| Crystal | System | Theory | Remark | ²⁹Si isotropic hyperfine coupling constant [MHz] | ²⁹Si anisotropic HFCC A_aniso (A∥ = A_iso + 2A_aniso) [MHz] |
|---|---|---|---|---|---|
| c-Si | interstitial B atom, charge 0, spin 1/2, about Cs symmetry, nucleus: Si with 4 Si at 2.32 to 2.35 Å, 6.67 Å from the atom with the most spin | PBEsol on HSE06 geometries | this charge is never the stable one; the isotropic part lacks core polarization | -14.7 | -1.28 |